DFT results

* Mg4RhNi (I422, #97), (100) slab, slab thickness = 12.4 Å: PBEsol work function Φ 3.46 eV
* Ti4AuGaC2 (P-6m2, #187), (11-20) slab, slab thickness = 6.1 Å: HSE06 work function Φ 3.34 eV
* Co2Si3, slab cut parallel to the (0001) plane, about 9 Å thick, with aluminum in place of the outermost silicon: HSE06 (remark: doubtful) work function Φ 3.99 eV
* Sr2CaAu2 (P4/mbm), (100) surface, 12.1 Å film: PBEsol work function Φ 2.72 eV
* TiMoGe4, slab cut parallel to the (110) plane, around 8 Å in thickness, indices relative to the ordered structure's axes, outermost Ge exchanged for Si: PBEsol work function Φ 4.35 eV
* PtPdTe3S, point defect Au_Pt in a sheet, sublattice concentration 1/4: rVV10 (remark: doubtful) work function Φ 4.59 eV
* Sr3RuC4 (C2/m, #12), (010) slab, slab thickness = 9.4 Å: MS-PBEl work function Φ 3.27 eV
* Ti5In2Sb (I4/mmm, #139), (100) slab, slab thickness = 10.4 Å: r2SCAN+SOC work function Φ 4.13 eV
* TaPt3Ni (C2/c), (001) surface, 8.9 Å film: r2SCAN work function Φ 5.16 eV
* ScRuIn (I4mm), (110) surface, 9.5 Å film: r2SCAN work function Φ 4.18 eV
* ZrRuPdGa (I-4m2), (100) surface, 4.2 Å film: HSEsol work function Φ 4.00 eV
* Ti4IrCo (P4/mmm, #123), (101) slab, slab thickness = 11.5 Å: BLYP work function Φ 2.34 eV
* AgF (P63/mmc), (10-10) surface, 13.2 Å film: LDA work function Φ 5.66 eV
* Ta2NbC3 (Cmcm, #63), (001) slab, slab thickness = 8.9 Å: LDA work function Φ 3.99 eV
* Mn2Fe3Co2, slab cut parallel to the (110) plane, around 11 Å in thickness, indices relative to the ordered structure's axes: EV93 work function Φ 4.06 eV
* TaMo (P4mm, #99), (110) slab, slab thickness = 9.0 Å: r2SCAN+SOC work function Φ 4.63 eV
* CrB-type zirconium monosilicide, (100) slab, slab thickness = 5.6 Å: r2SCAN+D3(BJ)-ATM work function Φ 3.91 eV
* Sr2Ag2Ga (C2/c, #15), (100) slab, slab thickness = 15.0 Å: HISS work function Φ 2.35 eV
* HfCrSi (Pnma, #62), (010) slab, slab thickness = 6.8 Å: PBEsol work function Φ 4.13 eV
* Sc4ZrRu5 (P4/mmm, #123), (110) slab, slab thickness = 9.0 Å: HISS work function Φ 4.00 eV
* IrPtSi (F-43m, #216), (110) slab, slab thickness = 9.9 Å: HSE06 work function Φ 5.09 eV
* MnCoSn4, slab cut parallel to the (100) plane, about 10 Å thick, with aluminum in place of the outermost tin: PBEsol work function Φ 4.08 eV
* CrAl2, (001) film, about 12 Å thick: HSE06 (remark: doubtful) work function Φ 4.59 eV
* anticotunnite magnesium silicide, (010) slab, slab thickness = 8.3 Å: r2SCAN (remark: doubtful) work function Φ 3.73 eV